Computed values

Formula, System, Theory, Result
HfO₂:Ba (3.12 cat%) in the monoclinic P21/c phase with compensating V_O on 1.56% of sites, "+3% biaxial strain relative to the polar phase's (001) plane, lowest-energy orientation for this phase, one Hf₃₁BaO₆₃ SQS cell", r2SCAN+rVV10, mean Born effective charge of Ba 2.89 e; mean Born effective charge of Hf 5.11 e; mean Born effective charge of O -2.56 e
"Pca2₁ ZrO₂ with 3.12% Ba on cation sites, compensated by vacancies on 1.56% of O sites", "(001) epitaxial film, +2% biaxial strain, alloy modeled by one Zr₃₁BaO₆₃ SQS", r2SCAN+rVV10, mean Born effective charge of Ba 2.84 e; mean Born effective charge of Zr 5.35 e; mean Born effective charge of O -2.68 e